Calculations on B<sub>2</sub>O<sub>3</sub> in P3<sub>2</sub> with r2SCAN+rVV10 yield a magnetic moment per atom of 0.0 μ_B/atom.

With DFT-r2SCAN, we obtain for NOP in Pmmn a ρ of 3.10 g/cm3, an energy relative to competing phases of 332 meV per atom and a cohesive energy of 4.62 eV atom⁻¹.

Calculations on NbO<sub>4</sub>Sb in Pna2<sub>1</sub> with DFT-PBEsol yield a heat of formation of -2.2 eV atom⁻¹.

Calculations on Cs2Pb2Si3O9 in R3 with DFT-r2SCAN yield a ρ of 4.68 g/cm3, an energy relative to competing phases of 70 meV per atom and a cohesive energy of 5.30 eV atom⁻¹.

Calculations on SrNb2S4 in Imm2 (temperature: 300) with Boltzmann equation in PBEsol yield an average phonon thermal conductivity at room temperature from Boltzmann transport with the PBEsol functional of 10.00 W/m·K.

Calculations on CaInN in P4/nmm with r2SCAN+rVV10 yield a transport spin polarisation P<sub>t</sub> (negative for minority spin) of 0.0 %, a root mean square Fermi velocity of 11.71 10⁵ m/s, an ω<sub>p</sub>,min over all directions of 1.39 eV, a ρλ of 25.3 10⁻¹⁶ Ω m², a resistivity × electron MFP, best axis of 17.4 10⁻¹⁶ Ω m² and a ρλ along the worst axis of 272.3 10⁻¹⁶ Ω m².

Calculations on the (201) surface of NbNiB2 in Pnma (no spin) with DFT-r2SCAN yield an E<sub>surf</sub> of 3.0 J/m².

Calculations on C<sub>2</sub>Cs<sub>2</sub>N<sub>7</sub>Na<sub>3</sub> in Fmm2 with DFT-r2SCAN (remark: without LO-TO splitting) yield a highest phonon wavenumber at q = 0 (without LO–TO splitting) of 2148 cm⁻¹.

With r2SCAN+rVV10, we obtain for GaGeSe in P-3m1 a vertical energy spacing from the valence band edge to the next band below of 0.00 eV, a minimum energy separation to the next conduction band for states near the CBM of 0.57 eV, a minimum splitting between the top two valence bands near the VBM of 0.00 eV, an abs(E<sub>c</sub>↑ − E<sub>c</sub>↓) of 0.00 eV, a splitting between the spin-up and spin-down valence band maxima of 0.00 eV and an average in-plane m<sub>e</sub>* of 0.12 mₑ.

Calculations on GaO<sub>6</sub>Rh<sub>3</sub> in R3 with DFT-r2SCAN yield a heat of formation of -1.2 eV atom⁻¹.

With DFT-r2SCAN, we obtain for D019 GaTi<sub>3</sub> in P6<sub>3</sub>/mmc a ρ of 5.48 g/cm3, an energy relative to competing phases of -7 meV per atom, a cohesive energy of 4.57 eV atom⁻¹ and a density of states at the Fermi level of 0.60 per eV per atom.

Calculations on Ba<sub>2</sub>CdSe<sub>3</sub> in Pnma with r2SCAN+rVV10 yield a heat of formation of -1.9 eV atom⁻¹.